Simulation summary

1. trigonal InBAlN3 [P3m1, trigonal]: DFT-PBEsol electron effective mass 0.21 electron masses
2. monoclinic La2Y3LuO9 [Cm, monoclinic]: DFT-PBE electron effective mass 1.15 electron masses
3. orthorhombic ordered Mg0.25Cd0.75S0.5Se0.5 [Amm2, orthorhombic], +1.2% biaxial strain in the (010) plane: DFT-r2SCAN electron effective mass 0.16 electron masses
4. monoclinic ordered Si0.5Ge0.125Sn0.375 [Cm, monoclinic]: DFT-r2SCAN (remark: doubtful: the gap is so narrow that the bands may be inverted) electron effective mass 0.09 electron masses
5. Al5P3As2 [R3m], +4.5% biaxial strain in the (0001) plane: PBE+D3(BJ) electron effective mass 0.35 electron masses
6. cubic ordered CdTe0.75Se0.25 [P-43m, cubic]: revTPSS electron effective mass 0.07 electron masses
7. KNa4AuSb2 [R-3m]: DFT-r2SCAN electron effective mass 0.53 electron masses
8. tetragonal YNbO4 (yttrium niobate) [P-4m2, tetragonal], at 4 GPa: DFT-PBEsol (remark: doubtful) electron effective mass 0.61 electron masses
9. orthorhombic ordered Sn0.25Ge0.25Si0.5O2 [Immm, orthorhombic], -1% uniaxial strain along [100]: DFT-r2SCAN electron effective mass 0.34 electron masses
10. tetragonal Ga2S2Te [I41md, tetragonal]: TPSS electron effective mass 0.44 electron masses
11. rhombohedral AsSbI6 [R3, rhombohedral]: PBE+D3(BJ) (remark: doubtful) electron effective mass 0.53 electron masses
12. monoclinic ordered LuGa0.5Al0.5O3 [Cm, monoclinic]: vdW-DF-cx electron effective mass 0.35 electron masses
13. orthorhombic Ta2S5 [Pmmn, orthorhombic]: DFT-PBEsol electron effective mass 0.77 electron masses
14. tetragonal LiH2N [P42/ncm, tetragonal]: PBE+D3(BJ) electron effective mass 0.53 electron masses
15. monoclinic ordered Sn0.4Si0.6C [Cm, monoclinic]: DFT-PBE electron effective mass 0.30 electron masses
16. rhombohedral NaGaO2 (sodium gallate) [R-3m, rhombohedral]: GLLB-SC electron effective mass 0.39 electron masses
17. monoclinic LiAg3I4 [C2/m, monoclinic]: DFT-PBE electron effective mass 0.34 electron masses
18. orthorhombic GeTiO4 [Cmmm, orthorhombic], on the lattice of GeSiO4: DFT-PBE electron effective mass 0.67 electron masses
19. CuPt-ordered Ga0.5Al0.5As, -1.5% uniaxial strain along [0001]: DFT-PBEsol electron effective mass 0.06 electron masses
20. trigonal ordered GaSe0.25S0.75 [P3m1, trigonal], +0.8% biaxial strain in the (0001) plane: PBE+D3 electron effective mass 0.17 electron masses
21. W4SSe7 [P3m1]: PBE+D3(BJ) electron effective mass 0.50 electron masses
22. rhombohedral Mg2PCl [R3m, rhombohedral]: SCAN electron effective mass 0.25 electron masses
23. Ba3Hf2SnO9 [P4/mmm]: DFT-r2SCAN electron effective mass 0.46 electron masses
24. tetragonal Li2FCl [P4/mmm, tetragonal]: DFT-PBEsol electron effective mass 0.54 electron masses
25. GeSn5N8 [F-43m], -3% uniaxial strain along [001]: DFT-PBEsol electron effective mass 0.12 electron masses
26. Sn3GeSi2N8 [Pm], +2.4% biaxial strain in the (001) plane: DFT-PBEsol electron effective mass 0.22 electron masses
27. tetragonal ordered Ca2AlTa0.5Nb0.5O6 [I4/mmm, tetragonal]: DFT (LDA) (remark: doubtful) electron effective mass 0.39 electron masses
28. orthorhombic Pb3Zr2TiO9 [Amm2, orthorhombic]: DFT-PBEsol (remark: doubtful) electron effective mass 0.34 electron masses
29. orthorhombic ordered ZnS0.25Se0.5Te0.25 [Pmm2, orthorhombic], +2% uniaxial strain along [100]: DFT-PBE electron effective mass 0.11 electron masses
30. orthorhombic ordered Sn0.75Si0.25O2 [Cmmm, orthorhombic], at 15 GPa: AM05 electron effective mass 0.25 electron masses
31. trigonal MgCdZnS3 [P3m1, trigonal], +1.2% biaxial strain in the (0001) plane: DFT-PBE electron effective mass 0.18 electron masses
32. monoclinic ZrBr4 (zirconium tetrabromide) [P2/c, monoclinic], +3% biaxial strain in the (001) plane: optB86b-vdW (remark: doubtful: the k-points may have missed a band edge, or a crossing of bands) electron effective mass 3.19 electron masses